Computed values

r2SCAN with hybrid band edges run on a-Al₀.₆Ta₀.₄O₁.₉/4H-SiC interface (remark: a learned potential made the glass; this method failed a lab check: barrier for electrons) finished: ΔE_c (Al₀.₆Ta₀.₄O₁.₉ relative to 4H-SiC) = 0.766 eV
r2SCAN with HSE06 band edges run on titanium digermanide on a β-Ga₂O₃ (010) substrate (remark: this method failed its lab check) finished: electron barrier height = 0.12 eV, hole barrier height = 4.07 eV
r2SCAN with HSE06 band edges run on AuCu on a β-Ga₂O₃ (010) substrate (remark: this method failed its lab check) finished: electron barrier height = 1.24 eV, hole barrier height = 2.95 eV
r2SCAN with HSE06 band edges run on AuIn₂ on a 3C-SiC (001) substrate (remark: this method failed its lab check) finished: electron barrier height = 0.44 eV, hole barrier height = 1.78 eV